formula, space group, theory, volume [Å³ per atom]
Pb2FeN2, I4/mmm, PBEsol, 16.8